rev-vdW-DF2 run on sublimation Al2(hmds)2(Me)2(NH2)2(s) → Al2(hmds)2(Me)2(NH2)2(g), hypothetical molecular crystal, P21/c, primitive cell containing 2 f.u., structure prototype: the Ga analog (remark: this method missed its lab check on differences between like compounds; this functional's sublimation energies depend on the pseudopotentials) finished: static sublimation energy without vibrational contributions = 158.2 kJ/mol, subl. enthalpy (298 K) = 153.9 kJ/mol, E(unrelaxed isolated molecule) − E(crystal per molecule) = 164.6 kJ/mol, energy of the gas-phase optimised molecule relative to the isolated molecule in its crystal conformation = -6.4 kJ/mol
r2SCAN-D4//rev-vdW-DF2 run on the sublimation 1/2 Al2(C9H14N2)2(Me)2(s) → AlC10H17N2(g) (C9H14N2 has SMILES CC(C)(C)[N-]Cc1ccc[n-]1), molecular crystal, space group C2/c, 4 formula units per primitive cell (remark: the same calculation in rev-vdW-DF2 missed its lab check on differences between like compounds) finished: static sublimation energy without vibrational contributions = 194.6 kJ/mol, enthalpy of sublimation at 298 K, estimated as the static sublimation energy minus 2RT = 189.6 kJ/mol
PBE0-D4//rev-vdW-DF2 run on sublimation 1/2 Os2(C5H4Me)2(CO)4(s) → OsC8H7O2(g), hypothetical molecular crystal, P21/c, primitive cell containing 2 f.u., structure prototype: the Ru analog (remark: the same calculation in rev-vdW-DF2 missed its lab check on differences between like compounds) finished: static sublimation energy without vibrational contributions = 196.9 kJ/mol, subl. enthalpy (298 K) = 191.6 kJ/mol
rev-vdW-DF2 run on sublimation 1/2 Hf2(C8H20N2Si)4(s) → HfC16H40N4Si2(g) (C8H20N2Si has SMILES CC(C)[N-][Si](C)(C)[N-]C(C)C), hypothetical molecular crystal, P21/c, primitive cell containing 4 f.u., structure prototype: the Zr analog (remark: this method missed its lab check on differences between like compounds; this functional's sublimation energies depend on the pseudopotentials) finished: static sublimation energy without vibrational contributions = 179.0 kJ/mol, enthalpy of sublimation at 298 K, estimated as the static sublimation energy minus 2RT = 174.1 kJ/mol
r2SCAN-D4//rev-vdW-DF2 run on solid Hf(C14H18)2, molecular crystal, space group C2221, 8 formula units per primitive cell (remark: the same calculation in rev-vdW-DF2 missed its lab check on differences between like compounds) finished: static sublimation energy without vibrational contributions = 126.5 kJ/mol, enthalpy of sublimation at 298 K, estimated as the static sublimation energy minus 2RT = 121.5 kJ/mol, D4 dispersion contribution to the static sublimation energy = 89.8 kJ/mol
r2SCAN+rVV10//rev-vdW-DF2 run on solid Cu(hfac)2(C5H6N2) (C5H6N2 has SMILES Cc1ccncn1), molecular crystal, space group I41/a, 8 formula units per primitive cell (remark: the same calculation in rev-vdW-DF2 missed its lab check on differences between like compounds) finished: static sublimation energy without vibrational contributions = 172.2 kJ/mol, enthalpy of sublimation at 298 K, estimated as the static sublimation energy minus 2RT = 167.3 kJ/mol
r2SCAN-D4//rev-vdW-DF2 run on solid Hf(C7H13N2)2(NEt2)2 (C7H13N2 has SMILES CN=C(C)C=C(C)[N-]C), hypothetical molecular crystal, P21/c, primitive cell containing 4 f.u., structure prototype: the Zr analog (remark: the same calculation in rev-vdW-DF2 missed its lab check on differences between like compounds) finished: static sublimation energy without vibrational contributions = 129.8 kJ/mol, enthalpy of sublimation at 298 K, estimated as the static sublimation energy minus 2RT = 124.9 kJ/mol, D4 dispersion contribution to the static sublimation energy = 91.1 kJ/mol
rev-vdW-DF2 run on solid Hf(C9H19O4Si2)2(OSiMe3)2 (C9H19O4Si2 has SMILES C[Si](C)(C)OC(=O)C=C([O-])O[Si](C)(C)C), molecular crystal, space group C2/c, 2 formula units per primitive cell, hypothetical packing copied from the Zr analogue (remark: this method missed its lab check on differences between like compounds; this functional's sublimation energies depend on the pseudopotentials) finished: static sublimation energy without vibrational contributions = 167.7 kJ/mol, subl. enthalpy (298 K) = 163.3 kJ/mol, E(unrelaxed isolated molecule) − E(crystal per molecule) = 180.7 kJ/mol, energy of the gas-phase optimised molecule relative to the isolated molecule in its crystal conformation = -13.0 kJ/mol
PBE0-D4//rev-vdW-DF2 run on solid Cr(C15H22)(CO)3 (C15H22 has SMILES Cc1ccc2c(c1)C(C)(C)CCCC2C), molecular crystal, space group P212121, 4 formula units per primitive cell (remark: the same calculation in rev-vdW-DF2 missed its lab check on differences between like compounds) finished: static sublimation energy without vibrational contributions = 110.7 kJ/mol, enthalpy of sublimation at 298 K, estimated as the static sublimation energy minus 2RT = 105.7 kJ/mol, D4 dispersion contribution to the static sublimation energy = 110.1 kJ/mol
PBE0-D4//rev-vdW-DF2 run on the sublimation 1/2 Hg2(S2CNEt2)4(s) → HgC10H20N2S4(g), molecular crystal, space group P21/c, 2 formula units per primitive cell (remark: the same calculation in rev-vdW-DF2 missed its lab check on differences between like compounds) finished: static sublimation energy without vibrational contributions = 152.5 kJ/mol, enthalpy of sublimation at 298 K, estimated as the static sublimation energy minus 2RT = 147.5 kJ/mol
rev-vdW-DF2 run on solid Gd(hmds)(C5Me5)2, molecular crystal, space group P-3, 6 formula units per primitive cell, hypothetical packing copied from the La analogue (remark: this method missed its lab check on differences between like compounds; this functional's sublimation energies depend on the pseudopotentials) finished: static sublimation energy without vibrational contributions = 148.1 kJ/mol, enthalpy of sublimation at 298 K, estimated as the static sublimation energy minus 2RT = 143.2 kJ/mol, E(unrelaxed isolated molecule) − E(crystal per molecule) = 157.2 kJ/mol, energy of the gas-phase optimised molecule relative to the isolated molecule in its crystal conformation = -9.0 kJ/mol
r2SCAN-D4//rev-vdW-DF2 run on sublimation Ag3(C8H10F3N2)3(s) → Ag3(C8H10F3N2)3(g) (C8H10F3N2 has SMILES CC(C)(C)c1cc(C(F)(F)F)[n-]n1), molecular crystal, P21/c, Z = 4 (primitive cell), ordered model of the disordered structure (remark: the same calculation in rev-vdW-DF2 missed its lab check on differences between like compounds) finished: static sublimation energy without vibrational contributions = 176.6 kJ/mol, enthalpy of sublimation at 298 K, estimated as the static sublimation energy minus 2RT = 171.6 kJ/mol, D4 dispersion contribution to the static sublimation energy = 128.2 kJ/mol
PBE0-D4//rev-vdW-DF2 run on solid La(hmds)(C5Me5)2, molecular crystal, space group P-3, 6 formula units per primitive cell (remark: the same calculation in rev-vdW-DF2 missed its lab check on differences between like compounds) finished: static sublimation energy without vibrational contributions = 123.4 kJ/mol, enthalpy of sublimation at 298 K, estimated as the static sublimation energy minus 2RT = 118.4 kJ/mol, D4 dispersion contribution to the static sublimation energy = 150.8 kJ/mol
PBE0-D4//rev-vdW-DF2 run on solid Au(C12H27P)(C6H9) (C12H27P has SMILES CC(C)(C)P(C(C)(C)C)C(C)(C)C, C6H9 has SMILES [C-]#CC(C)(C)C), molecular crystal, Pna2₁ (No. 33), 4 formula units per cell (remark: the same calculation in rev-vdW-DF2 missed its lab check on differences between like compounds) finished: static sublimation energy without vibrational contributions = 127.7 kJ/mol, subl. enthalpy (298 K) = 124.3 kJ/mol, D4 dispersion contribution to the static sublimation energy = 132.8 kJ/mol
rev-vdW-DF2 run on solid Gd(C13H32N3Si2)2(C6H16NSi) (C13H32N3Si2 has SMILES CC(C)N=C([N-]C(C)C)N([Si](C)(C)C)[Si](C)(C)C, C6H16NSi has SMILES CC(C)[N-][Si](C)(C)C), hypothetical molecular crystal, P21/c, primitive cell containing 4 f.u., structure prototype: the Ce analog (remark: this method missed its lab check on differences between like compounds; this functional's sublimation energies depend on the pseudopotentials) finished: static sublimation energy without vibrational contributions = 181.6 kJ/mol, enthalpy of sublimation at 298 K, estimated as the static sublimation energy minus 2RT = 176.6 kJ/mol, E(unrelaxed isolated molecule) − E(crystal per molecule) = 192.9 kJ/mol, energy of the gas-phase optimised molecule relative to the isolated molecule in its crystal conformation = -11.3 kJ/mol
PBE0-D4//rev-vdW-DF2 run on sublimation of 2 Dy(C5H5)2Cl(s) to Dy2C20Cl2H20(g), chain structure, space group P212121, 4 formula units per primitive cell (remark: the same calculation in rev-vdW-DF2 missed its lab check on differences between like compounds) finished: static sublimation energy without vibrational contributions = 134.5 kJ/mol, subl. enthalpy (298 K) = 128.3 kJ/mol
r2SCAN-D4//rev-vdW-DF2 run on solid La(thd)3(bipy), hypothetical molecular crystal, P-1, primitive cell containing 2 f.u., structure prototype: the Dy analog (remark: the same calculation in rev-vdW-DF2 missed its lab check on differences between like compounds) finished: static sublimation energy without vibrational contributions = 192.0 kJ/mol, subl. enthalpy (298 K) = 187.6 kJ/mol, D4 dispersion contribution to the static sublimation energy = 140.8 kJ/mol
rev-vdW-DF2 run on solid Bi(C8H18PS2)3 (C8H18PS2 has SMILES CC(C)CP(=S)([S-])CC(C)C), crystal of discrete molecules packed in P21/c, 4 f.u. in the primitive cell (remark: this method missed its lab check on differences between like compounds; this functional's sublimation energies depend on the pseudopotentials) finished: static sublimation energy without vibrational contributions = 202.4 kJ/mol, enthalpy of sublimation at 298 K, estimated as the static sublimation energy minus 2RT = 197.4 kJ/mol, E(unrelaxed isolated molecule) − E(crystal per molecule) = 222.9 kJ/mol, energy of the gas-phase optimised molecule relative to the isolated molecule in its crystal conformation = -20.5 kJ/mol
PBE0-D4//rev-vdW-DF2 run on solid In(C9H15O2)3 (C9H15O2 has SMILES CCCCC(C(C)=O)=C(C)[O-]), hypothetical molecular crystal, P-1, primitive cell containing 2 f.u., structure prototype: the Co analog (remark: the same calculation in rev-vdW-DF2 missed its lab check on differences between like compounds) finished: static sublimation energy without vibrational contributions = 165.3 kJ/mol, enthalpy of sublimation at 298 K, estimated as the static sublimation energy minus 2RT = 160.3 kJ/mol, D4 dispersion contribution to the static sublimation energy = 175.7 kJ/mol
rev-vdW-DF2 run on sublimation of 2 BeCl2(s) to Be2Cl4(g), framework structure with I41/acd symmetry and 16 formula units per primitive cell (remark: this method missed its lab check on differences between like compounds; this functional's sublimation energies depend on the pseudopotentials) finished: static sublimation energy without vibrational contributions = 168.2 kJ/mol, subl. enthalpy (298 K) = 164.3 kJ/mol
rev-vdW-DF2 run on solid Ca(C12H26O6)(hfac)2 (C12H26O6 has SMILES COCCOCCOCCOCCOCCOC), molecular crystal, space group C2/c, 4 formula units per primitive cell, hypothetical packing copied from the Ba analogue (remark: this method missed its lab check on differences between like compounds; this functional's sublimation energies depend on the pseudopotentials) finished: static sublimation energy without vibrational contributions = 143.1 kJ/mol, enthalpy of sublimation at 298 K, estimated as the static sublimation energy minus 2RT = 138.1 kJ/mol, E(unrelaxed isolated molecule) − E(crystal per molecule) = 162.7 kJ/mol, energy of the gas-phase optimised molecule relative to the isolated molecule in its crystal conformation = -19.6 kJ/mol
PBE0-D4//rev-vdW-DF2 run on sublimation Co2(C8H17N2)4(s) → Co2(C8H17N2)4(g) (C8H17N2 has SMILES CC[N-]C(C)=NC(C)(C)C), crystal of discrete molecules packed in P21/c, 4 f.u. in the primitive cell (remark: the same calculation in rev-vdW-DF2 missed its lab check on differences between like compounds) finished: static sublimation energy without vibrational contributions = 156.0 kJ/mol, enthalpy of sublimation at 298 K, estimated as the static sublimation energy minus 2RT = 151.1 kJ/mol, D4 dispersion contribution to the static sublimation energy = 174.7 kJ/mol
rev-vdW-DF2 run on Be4(NO3)6O in the solid state, molecules packed in space group P3, Z(primitive) = 3 (remark: this method missed its lab check on differences between like compounds; this functional's sublimation energies depend on the pseudopotentials) finished: static sublimation energy without vibrational contributions = 118.6 kJ/mol, subl. enthalpy (298 K) = 113.8 kJ/mol, E(unrelaxed isolated molecule) − E(crystal per molecule) = 122.6 kJ/mol, energy of the gas-phase optimised molecule relative to the isolated molecule in its crystal conformation = -4.0 kJ/mol
r2SCAN-D4//rev-vdW-DF2 run on the sublimation Mg4(OiPr)4(Me)4(s) → Mg4(OiPr)4(Me)4(g), molecular crystal, space group P2/c, 2 formula units per primitive cell (remark: the same calculation in rev-vdW-DF2 missed its lab check on differences between like compounds) finished: static sublimation energy without vibrational contributions = 127.7 kJ/mol, subl. enthalpy (298 K) = 125.2 kJ/mol, D4 dispersion contribution to the static sublimation energy = 77.4 kJ/mol